Calculated properties

According to r²SCAN, a Zn atom (bonded to 5 O at 1.96 to 2.34 Å) in non-crystalline In–Ga–Zn oxide with [In]:[Ga]:[Zn] = 4:2:3 (quenched, defect-free, sample ID 2) (remark: such values missed their lab check; a learned potential made the glass) has a C_Q(⁶⁷Zn) of -14.0 MHz and a quadrupolar asymmetry parameter η_Q of 0.66.
At the rev-vdW-DF2 with HSE06 band edges level, Hf on Al's site in alpha-Al2O3 (space group R-3c) (with the pure elements as reservoirs) (remark: not checked against measurements) shows a defect formation energy at mid-gap of 1.03 eV and a thermodynamically stable charge state at E_F = E_VBM + E_g/2 of 1 e.
At the HSE06 (relaxed in HSE06) level, interstitial O in non-crystalline InGaZnO4 (site of a peroxide dumbbell at defect charge 0, one O lying 1.91 Å from Ga and 2.13 Å from In, its partner 2.19 and 2.33 Å from two In atoms) (remark: a learned potential made the glass; not checked against measurements, and a related check on crystals missed; one site in one model) shows a (0/−1) level's depth below the conduction band minimum of 0.70 eV and a (0/−1) level relative to the valence band maximum of 1.93 eV.
At the r²SCAN level, an O atom (bonded to 1 In and 2 Ga at 1.89 to 2.16 Å) in non-crystalline In–Ga–Zn oxide with [In]:[Ga]:[Zn] = 1:3:2 (quenched, defect-free, sample ID 1) (remark: such values missed their lab check; a learned potential made the glass) shows a ¹⁷O QCC (C_Q) of 4.50 MHz and a quadrupolar asymmetry parameter η_Q of 0.48.
At the optB88-vdW//rev-vdW-DF2 level, the adsorbed TaF2 species on the N-terminated (10-11) facet of ε-phase TaN (remark: the same calculation in rev-vdW-DF2 missed its lab check) shows a formation energy relative to Ta(s), HF(g) and H2(g) of -3.86 eV.
At the r²SCAN+rVV10 level, ClF3 adsorbed on Si0.5Ge0.5(100) terminated by OH at every dimer Si and H at every dimer Ge, on alternating sides of the row (associative (non-dissociative) adsorption at 0.82 nm⁻²) (remark: one random arrangement of the alloy; at best metastable, as a reacted form is lower in r2SCAN+rVV10) shows a total Bader charge summed over the adsorbate atoms, net of nuclear charge of -0.52 e and an adsorbate-induced shift of the vacuum level of 1.25 eV.
According to HSE06+D3(BJ), an Al2=O• dangling bond near the a-Al2O3/1L MoS2 interface (1.7 Å deep in a-Al2O3, measured from interface 1) (remark: one site in one model; the glass itself may hold the carrier; this method missed its lab check) has a vertical level above valence band of monolayer MoS2 (charge 0 to -1) of 1.87 eV, an E_relax after vertical transition (0 → -1) of 1.73 eV and a mass-weighted displacement ΔQ between charge states 0 and -1 of 6.4 amu^½ Å.
At the r²SCAN level, TlCu4Se3 (space group P4/mmm, tetragonal) (DFT-r2SCAN optimised crystal structure) shows a specific Sharvin conductance, (001) plane of 0.100 ×10¹⁵ S/m², a specific Sharvin conductance, (100) plane of 0.289 ×10¹⁵ S/m², a specific Sharvin conductance, (110) plane of 0.280 ×10¹⁵ S/m², a specific Sharvin conductance, (101) plane of 0.273 ×10¹⁵ S/m² and a specific Sharvin conductance, (111) plane of 0.271 ×10¹⁵ S/m².